DFT results

Q: What does GGA-PBEsol give for a (110)-oriented Ag3Br2Cl2 surface (P-1) (9.2 Å film)?
A: The density of states within about 0.2 eV of the Fermi level is 0.336 states/eV per atom.

Q: What does HSE06 hybrid DFT give for a (110)-oriented V3W6Cr2 surface (C2/m) (8.5 Å film)?
A: The density of states within about 0.2 eV of the Fermi level is 0.574 states/eV per atom.

Q: What does r2SCAN meta-GGA give for a (110) film of Ir4Rh4Ni (about 11 Å thick (on the ordered crystal's own axes), with Zn for the outermost Ir)?
A: The density of states within about 0.2 eV of the Fermi level is 1.260 states/eV per atom.

Q: What does DFT-LDA give for Zr2Co2Au (P4/mbm)?
A: The density of states within about 0.2 eV of the Fermi level is 0.949 states/eV per atom.